At the r²SCAN + transition-state theory with a kT/h prefactor level, V_O near the interface of an amorphous Al2O3 layer on bixbyite In2O3(001) (1.2 Å into the amorphous Al2O3 from interface 1, total charge +2, reaction: H in the O vacancy + H on a nearby anion → the vacancy + H2) (remark: one path at one site in one model; not checked against measurements) shows a log10(k_rev/s⁻¹) with zero-point energy correction at 125 °C of 8.5 and a log10(k_rev/s⁻¹) with zero-point energy correction at 400 °C of 10.5.
At the HISS + transition-state theory with a kT/h prefactor level, vacant O site near the boundary between non-crystalline Al2O3 and non-crystalline In3GaZn2O8 (6.6 Å into the amorphous In3GaZn2O8 from interface 2, total charge 0, reaction: the O vacancy + H2 → 2 H on its cations) (remark: one path at one site in one model; the H2 is bound to the site; an end point may not be fully relaxed; may include a change elsewhere in the stack; more than one step, with one saddle converged; not checked against measurements) shows a log10(k_rev/s⁻¹) with zero-point energy correction at 125 °C of -3.8 and a log10(k_rev/s⁻¹) with zero-point energy correction at 400 °C of 3.3.
At the RPBE + transition-state theory with a kT/h prefactor level, a Si dangling bond (backed by three Si, a centre of the Pb family) near the interface of SiO2/Si(001) (model 2) (1.2 Å into the Si from interface 2, total charge 0, reaction: Si-H + HF → Si-F + H2) (remark: one path at one site in one model; the products have a lower arrangement; not checked against measurements) shows a log10(k_rev/s⁻¹) with zero-point energy correction at 125 °C of -8.9 and a log10(k_rev/s⁻¹) with zero-point energy correction at 400 °C of 0.2.
At the r²SCAN+rVV10 + transition-state theory with a kT/h prefactor level, Si dangling bond with two N and one O back bonds near the Si(001)/Si4O5N2 interface (4.1 Å into the amorphous Si4O5N2 from interface 1, total charge 0, reaction: Si-Cl + H2O → Si-OH + HCl) (remark: one path at one site in one model; an end point may not be fully relaxed; not checked against measurements) shows a log10(k_rev/s⁻¹) with zero-point energy correction at 125 °C of 2.3 and a log10(k_rev/s⁻¹) with zero-point energy correction at 400 °C of 6.9.
At the HSE06 + transition-state theory with a kT/h prefactor level, host O atom near the interface of a-HfO2 on a-InGa3Zn2O8 (1.0 Å into the amorphous HfO2 from interface 1, total charge +1, reaction: O-H → H on another O, sought towards the channel's middle) (remark: one path at one site in one model; not checked against measurements) shows a log10(k_rev/s⁻¹) with zero-point energy correction at 125 °C of 10.3 and a log10(k_rev/s⁻¹) with zero-point energy correction at 400 °C of 11.6.
According to HSE06 + transition-state theory with a kT/h prefactor, a Si dangling bond (back-bonded to two Ge and one O) near the HfO2/SiO2/Si0.75Ge0.25(001) interface with Si0.75Ge0.25 strained to Si (0.4 Å into the Si0.75Ge0.25 from interface 4, the lower (001) face of Si0.75Ge0.25 against SiO2, total charge -1, reaction: Si-H + H in a bond of the channel → bare Si + H2) (remark: one path at one site in one model; the bonds that change differ from those named; the products have a lower arrangement; this method missed its lab check) has a log10(k_rev/s⁻¹) with zero-point energy correction at 125 °C of 5.1 and a log10(k_rev/s⁻¹) with zero-point energy correction at 400 °C of 8.5.
At the r²SCAN + transition-state theory with a kT/h prefactor level, vacant O site near the boundary between non-crystalline HfO2 and non-crystalline SiO2 (1.2 Å into the amorphous HfO2 from interface 1, total charge 0, reaction: the O vacancy + H2 → 2 H on its cations) (remark: one path at one site in one model; the H2 is bound to the site; not checked against measurements) shows a log10(k_rev/s⁻¹) with zero-point energy correction at 125 °C of -10.4 and a log10(k_rev/s⁻¹) with zero-point energy correction at 400 °C of -0.7.
According to r²SCAN + transition-state theory with a kT/h prefactor, a near-interface N dangling bond back-bonded to three Ga for Si3N4 on polar GaN faces (0.8 Å into the GaN from interface 2, the N face, (000-1), of GaN against Si3N4, total charge 0, reaction: N-H + H′2 → N-H′ + HH′) (remark: one path at one site in one model; an end point may not be fully relaxed; more than one step, with one saddle converged; not checked against measurements) has a log10(k_rev/s⁻¹) with zero-point energy correction at 125 °C of 4.8 and a log10(k_rev/s⁻¹) with zero-point energy correction at 400 °C of 8.4.